1. Sr2MgAl2In (Cm, no. 8): r2SCAN+SOC (remark: doubtful: it includes the strain energy of another functional's geometry) energy relative to the composition-weighted average of Sr2MgIn3 and Sr2MgAl3 in their Cm forms 9.486 meV per atom